Crystal & Case & Method & Remark & Molecular adsorption energy (negative if bound) [eV] \\
\hline
amorphous SiO2 surface with an OH density of 4.1 nm⁻² & MoO2Cl2 adsorbed on a full inhibitor layer of CF3COOH (bound by CF3COOH + OH* → C2O2F3* + H2O; 3.4 per nm²), less one molecule per cell,, lateral cell area: 1.45 nm² & ωB97M-V//r2SCAN+rVV10 & not checked against measurements; one patch of a glass that a learned potential made; the slab has a lower form & -0.76 \\
clean (110) surface of tungsten & WOCl4 adsorbed on a full inhibitor layer of butanethiol (bound by BuSH → C4H9* + S* + ½ H2; 2.7 per nm²), less one molecule per cell,, lateral cell area: 1.48 nm² & optB88-vdW//r2SCAN+rVV10 & not checked against measurements & -3.57 \\